DFT results

crystal; symmetry; functional; net magnetic moment μ [μB/atom]
MnHfBr6; P-31c; r2SCAN+U+rVV10; 0.00
CeHg2; P6/mmm; DFT (r2SCAN); 0.48
Na2Mn2(C2O4)(SO3)2·2H2O; C2/c; r2SCAN+U+rVV10; 0.00
SrPa2Cl11; I4/mcm; r2SCAN+rVV10; 0.00